Simulation summary

We ran r2SCAN+rVV10 on C<sub>6</sub>H<sub>4</sub>BrNO<sub>2</sub> in P2<sub>1</sub>/c and found that its ΔE<sub>f</sub> is -0.27 eV per atom. When Pt<sub>2</sub>BiTe in P-3m1 is calculated with r2SCAN+rVV10, the ΔE<sub>f</sub> is -0.23 eV per atom. We ran r²SCAN on La4Pt3Au5 in Pm and found that its ΔE<sub>f</sub> is -1.00 eV per atom. We ran r²SCAN on MnPt4CuGa2 in P4/mmm and found that its ΔE<sub>f</sub> is -0.57 eV per atom. We ran r²SCAN on Zr<sub>3</sub>Ni<sub>2</sub>Zn<sub>9</sub> in Immm and found that its ΔE<sub>f</sub> is -0.31 eV per atom. When Nb<sub>9</sub>PdAs<sub>7</sub> in P-6 is calculated with r²SCAN, the ΔE<sub>f</sub> is -0.69 eV per atom. We ran r²SCAN on TiPt<sub>2</sub>Zn<sub>3</sub> in C2/m and found that its ΔE<sub>f</sub> is -0.62 eV per atom. When KBePaS<sub>4</sub> in P2<sub>1</sub>/m is calculated with r²SCAN, the ΔE<sub>f</sub> is -1.60 eV per atom.